First-principles data

Calculations on an extra Ge atom in amorphous Si4O5N2 (charge +2, Fermi level at mid-gap, mean over cells' lowest sites) with PBEsol on r2SCAN geometries (remark: not checked against measurements; a learned potential made the glass) yield an E_sol vs. bulk Ge of 2.61 eV and a solution energy relative to an isolated Ge atom of -1.54 eV. Calculations on the reaction TaBr5* → TaBr4* + Br* on Si-terminated TaSi2(10-12) precovered with 7.9 Cl per nm² (1.53 nm² cell) with RPBE//rev-vdW-DF2 (remark: the surface itself rearranges; the layer rearranges into a lower form than its reference; counts from the reactant's rearranged layer; the top may be too high, as its layer is in a higher form than the reactant's; may include a further rebuilding of the surface; the reactant is unbound in this method, so this means little) yield a forward activation barrier from the adsorbed reactant of 1.32 eV. Calculations on one H2O molecule in a-MgAl2O4 (at one cell's lowest site, centred 2.02 Å from the nearest atom of the undisturbed glass, closest contact H to O 1.50 Å) with rev-vdW-DF2 on r2SCAN+rVV10 geometries (remark: not checked against measurements; a learned potential made the glass; bonds of the glass change; for the intact gas, which may also react with the glass) yield a dissolution energy (referenced to the free gas, negative if favorable) of -1.18 eV. With r2SCAN+rVV10, we obtain for a C atom (in a molecule with no bond to the surface; bonded to 3 H and Si; one of 2 alike) of intact adsorbed SiMe2Cl2 on amorphous SiO2 with 4.1 OH per nm² (coverage 0.69 per nm²) (remark: one small patch, and a learned potential made the glass; the surface is metastable, as it has a lower form) a length of the C–H bond of 1.09 Å, a length of the C–Si bond of 1.84 Å and a height relative to the topmost heavy atom of the surface before adsorption of 1.5 Å. Calculations on substitutional vanadium on the silicon site in 4H-SiC in No. 186 (4H polytype, charge 0, spin 1/2, on the quasi-cubic site of Si, about Cs symmetry, nucleus: Si with 4 C at 1.87 to 1.90 Å, 3.13 Å from the atom with the most spin, mean of 4 alike) with HSE yield a site spin magnetisation (Voronoi-cell integration) of 0.007 electrons, a net s-electron spin within the atom's projector augmented-wave sphere of 0.003 electrons and a net p-electron spin within the atom's projector augmented-wave sphere of 0.004 electrons. Calculations on Sn substituting for Ga, with F added, near the a-HfO2/a-InGaZnO4 interface (2.9 Å into the amorphous InGaZnO4 from interface 1) with HISS (remark: one site in one model; shallow levels aren't counted; its depth differs with its charge) yield a q for E_VBM ≤ EF ≤ E_CBM in a-InGaZnO4 of 0.00 e. Calculations on gaseous In(SiH3)3 (name: tris(silyl)indium) with binary-encounter-Bethe (BEB) theory on G0W0 levels//ωB97X-D3(BJ) (remark: not checked against measurements) yield an electron-impact TICS at 10 eV of 0.470 Å², an electron-impact TICS at 12 eV of 1.43 Å², an electron-impact TICS at 15 eV of 4.52 Å², an electron-impact TICS at 20 eV of 9.42 Å², an electron-impact TICS at 30 eV of 15.4 Å² and an electron-impact TICS at 50 eV of 19.0 Å². Calculations on an O atom (bonded to 1 Ga and 3 Zn; 2.76 Å from the defect) at an O vacancy with one H 2.8 Å away (charge -1; as H on metal; the missing O was bonded to 1 Ga and 2 Zn; the metals nearest to the vacant site are Zn at 1.5 Å, Ga at 1.6 Å, Zn at 1.9 Å, Zn at 3.2 Å and Zn at 3.5 Å) in amorphous gallium zinc oxide with an atomic Ga:Zn ratio of 1:5 with r²SCAN (remark: not checked against measurements; a learned potential made the glass; metals trap two of the electrons, and in HSE06 such forms are almost never as stable as charge +1; without the cell's charged background, about 0.2 eV higher per unit of positive charge; with the core hole its sign may differ) yield an O 1s XPS binding energy shift (initial-state approximation) referenced to the mean of all O sites in the defect-free film of 0.00 eV and an O 1s binding energy shift without final-state effects, relative to the same atom in the absence of the defect of -0.24 eV. With G0W0@ωB97X-D3(BJ)//ωB97X-D3(BJ), we obtain for gaseous RhCp(N2) (name: (cyclopentadienyl)(dinitrogen)rhodium) (remark: not checked against measurements; a ground state's spin is unsure) an EB of occupied level 7 (numbered from the HOMO, degenerate levels grouped) of 9.3 eV, an EB of occupied level 8 (numbered from the HOMO, degenerate levels grouped) of 10.2 eV, an EB of occupied level 9 (numbered from the HOMO, degenerate levels grouped) of 10.5 eV, an EB of occupied level 10 (numbered from the HOMO, degenerate levels grouped) of 12.9 eV, an EB of occupied level 11 (numbered from the HOMO, degenerate levels grouped) of 13.1 eV and an EB of occupied level 12 (numbered from the HOMO, degenerate levels grouped) of 13.2 eV. Calculations on B_Ru in a-Ru72B28 (mean over sites) with r²SCAN (remark: not checked against measurements; a learned potential made the glass; some hops differ from the host atom's; only 2 sites gave a value; sites were chosen for an easy hop of the host's atom) yield a binding energy of the solute–V_Ru pair at neighbouring sites (positive = bound) of 0.13 eV. With HSE, we obtain for Sb on Si's site with added H near the interface of nitrided SiO2 on the polar faces of 4H-SiC (3.1 Å into the 4H-SiC from interface 1, the Si face, (0001), of 4H-SiC against nitrided SiO2) (remark: one site in one model; its depth differs with its charge; this method missed its lab check) an E(+2/0) − EV in terms of the 4H-SiC valence band edge of 1.10 eV. Calculations on a surface Ti atom (bonded to H and 8 Si, and to B of the adsorbate; level with the adsorbate-free surface's top heavy atom) beside intact adsorbed BH3 on clean C54-TiSi2(001) slab (coverage 0.64 per nm²) with r2SCAN ΔSCF on r2SCAN+rVV10 geometries (remark: its lab check passed, but had no case like this; the thin slab distorts; the surface is metastable, as it has a lower form; a bond of the surface opens) yield a Ti 2p3/2 relative binding energy (substrate line set to zero) of 0.62 eV, an initial-state contribution to the substrate-referenced titanium 2p3/2 binding-energy shift of 0.96 eV and a final-state contribution to the Ti 2p3/2 core-level shift relative to the substrate peak of -0.34 eV. Calculations on an aluminum–lanthanum defect pair (Al_Zr–La_Hf) in HfZrO4 in No. 7 (polar orthorhombic phase, Hf and Zr in alternate (001) planes, charge -1, spin 1/2, about C1 symmetry, nucleus: Hf with 7 O at 2.05 to 2.20 Å, 3.27 Å from the atom with the most spin) with DD-PBE0 on HSE06 geometries (remark: this charge is never the stable one; the isotropic part lacks core polarization) yield an isotropic component of the ¹⁷⁷Hf hyperfine tensor of -9.20 MHz and a ¹⁷⁷Hf anisotropic hyperfine parameter b (A∥ = a + 2b) of -0.34 MHz. With RPBE on rescaled rev-vdW-DF2 geometries, we obtain for outward migration of atomic fluorine at the aluminum-terminated (110) surface of Al3Ti (1.4 F atoms/nm², from its most stable site 2.15 to 5 Å deep to that up to 2.15 Å deep) (remark: not checked against measurements) an Ea (overall, without ZPE) of 0.01 eV. Calculations on cyclo[C(CH2CH3)CH2CH2CHCH]* → EtCpH* + H* on Rh(100) (EtCpH: 1-ethylcyclopentadiene) with harmonic transition-state theory on rev-vdW-DF2 (remark: this method missed its lab check on barriers) yield a log10 of the forward rate constant in s⁻¹ at 200 °C of 12.1, a log10 of the forward rate constant in s⁻¹ at 300 °C of 12.2, a log10 of the forward rate constant in s⁻¹ at 400 °C of 12.3 and a log₁₀(k_−1/s⁻¹), reverse step, per site with θ = 1 for each reacting adsorbate, T = 300 °C of 7.2. With r2SCAN ΔSCF on r2SCAN+rVV10 geometries, we obtain for a surface Hf atom (bonded to 4 F and 4 O; 2.2 Å below the adsorbate-free surface's top heavy atom) beside intact adsorbed WF6 on monoclinic HfO2 (-111) surface after fluorination (18.3 × 10¹⁴ F atoms/cm²) (coverage 0.76 per nm²) (remark: its lab check passed, but had no case like this; the surface is metastable, as it has a lower form; its calibration, in a metal, may not carry over; a bond of the surface opens; less sure for a transition metal in a compound) a binding energy Eb of the hafnium 4f7/2 level with respect to the vacuum level of the surface without adsorbates (calibrated to one measured line) of 24.84 eV.